{"compound": "Cu2PS4", "space_group": "I-42m", "method": "MACE-MPA-0 (machine-learned potential)", "formation energy from the elements [eV/atom]": -0.26}
{"compound": "AlFeMn2Nb2", "space_group": "Cmcm", "method": "r2SCAN", "net magnetic moment μ [μ_B/atom]": 0.69}
{"compound": "GeAs2Te4", "space_group": "R-3m", "system": "Mn substituting for Ge, 1 in 4", "method": "PBEsol+SOC", "cell spin magnetic moment [μB]": 4.993, "largest on-site spin moment [μB]": 4.023, "magnitude of the largest atomic orbital magnetic moment [μB]": 0.040}
{"compound": "Cd2MgS3", "space_group": "P-3m1", "system": "(10-10) facet, 13.1 Å thick layer", "method": "HSE06", "CBM depth below vacuum [eV]": 4.79}
{"compound": "Mo2WSe4Te2", "system": "arsenic-for-selenium substitution (AsSe) (site 2 of 4) in a sheet, substituted fraction x = 1/12", "method": "PBEsol", "remark": "doubtful", "work function φ [eV]": 5.44}
{"compound": "WMoC2", "space_group": "Imm2", "method": "r2SCAN", "density of states N(E) averaged over approximately E_F ± 0.2 eV [states/eV per atom]": 0.168}
{"compound": "AlNaI4", "space_group": "I-4", "method": "r2SCAN", "formation energy from the elements [eV/atom]": -1.18}
{"compound": "HgCs2ClBr3", "space_group": "Immm", "system": "neutral cesium vacancy defect (VCs), supercell size: 35 atoms, reference: pure elements", "method": "LDA", "defect formation energy [eV]": 4.71}